compound & system & functional & remark & result \\
\hline
polar o-Hf$_{0.5}$Zr$_{0.5}$O$_2$ with 6.25% of the cations replaced by Si & clamped to the polar phase's (001) plane at 0% biaxial strain, in its own lowest orientation, one quasi-random Hf15Zr15Si2O64 cell & r2SCAN+rVV10 & - & Q$_{Bader}$(Si), mean 3.30 e; Q$_{Bader}$(Hf), mean 2.73 e; Q$_{Bader}$(Zr), mean 2.69 e; Q$_{Bader}$(O), mean -1.37 e \\
Si-doped m-ZrO$_2$ (P21/c), 6.25 cat% Si & clamped to the polar phase's (111) plane at +1% biaxial strain, in its own lowest orientation, one quasi-random Zr30Si2O64 cell & r2SCAN+rVV10 & the monoclinic phase is strongly distorted & Q$_{Bader}$(Si), mean 3.29 e; Q$_{Bader}$(Zr), mean 2.69 e; Q$_{Bader}$(O), mean -1.36 e \\